Simulation summary

SrGdCrO4 (I4mm) was studied in r²SCAN+U, where its volume equals 12.7 Å³/atom.

monoclinic C15H17F2NO2 (P2_1, monoclinic) was studied in r²SCAN+rVV10, where its volume equals 8.6 Å³/atom.

Within r²SCAN, tetragonal Ag3 Ba2 Ga1 Sn4 (P-4m2, tetragonal) is found to have a volume of 26.7 Å³/atom.

Within r²SCAN, WNi8Pt3 (Pm) is found to have a volume of 12.4 Å³/atom.